DFT results

With HSE06 hybrid DFT, we obtain for SSbV2 (R3m) an average volume per atom of 15.8 Å3/atom.
With r2SCAN-L, we obtain for In2Rh (Fm-3m) an average volume per atom of 21.5 Å3/atom.
Calculations on CuI5NaRb3 (Imm2) with r2SCAN+rVV10 yield an average volume per atom of 38.0 Å3/atom.
With HSEsol, we obtain for BaNiRuGe2 (F222) an average volume per atom of 19.9 Å3/atom.
Calculations on Ta2Pb2CGe3 (Pmm2) with optB86b-vdW yield an average volume per atom of 24.9 Å3/atom.
With r2SCAN+D3(BJ), we obtain for SSeZr3 (Cmcm) an average volume per atom of 20.3 Å3/atom.
Calculations on Al3MnRh2 (P4/mmm) (ε_biax = -0.75% in the (001) plane) with r2SCAN meta-GGA yield an average volume per atom of 13.3 Å3/atom.
With r2SCAN meta-GGA, we obtain for AuGaTi (F-43m) an average volume per atom of 18.5 Å3/atom.
With MACE-MPA-0 (machine-learned potential), we obtain for La6MnN2Zn (I4/mmm) (ε_biax = -2.4% in the (110) plane) an average volume per atom of 24.1 Å3/atom.
With r2SCAN meta-GGA, we obtain for GaInLi2S4 (I-4) (pressurized to 8 GPa) an average volume per atom of 18.7 Å3/atom.
With PET-MAD-S 1.6 (machine-learned potential), we obtain for CHf2NZr (R3m) an average volume per atom of 14.6 Å3/atom.
Calculations on Pb4S3Se5 (Cm) with DFT (PBEsol) yield an average volume per atom of 26.8 Å3/atom.